| formula | symmetry | theory | formation enthalpy [eV/atom] |
|---|---|---|---|
| Cu4ZrSe4 | I-42m | r2SCAN | -0.59 |